Calculated properties

orthorhombic RhNiLa2 (space group Amm2, no. 38), (0 0 1) slab by the study of adsorption in the RPA (on RPBE's orbitals and structures) → energy of CO on one atom less that at its best other site, in the RPA 0.34 eV